First-principles data

EuIn2 in Imma; DFT-HSE06; net spin moment 2.37 μB per atom
plutonium monosilicide (PuSi) in Pnma, (001) surface, 11.2 Å thin film; DFT-r2SCAN; net spin moment 2.95 μB per atom
Co2AlSi in Fm-3m; DFT-PBEsol; net spin moment 0.27 μB per atom
gadolinium manganite (GdMnO₃) in Pnma, (100) surface, 11.1 Å thin film; HSE12 (remark: not the ground state); net spin moment 2.20 μB per atom
EuPdP in P6₃/mmc, (11-20) surface, 6.2 Å thin film; HSE12; net spin moment 2.16 μB per atom
IrCo₂Ni in P-6m2; HSE03; net spin moment 1.43 μB per atom
Y₂MnAsO₈ in I-4m2, (100) surface, 3.5 Å thin film; r2SCAN+rVV10; net spin moment 0.17 μB per atom
Co₃Pt₄Cu in P4/mmm, (110) surface, 5.7 Å thin film; DFT-PBEsol; net spin moment 0.96 μB per atom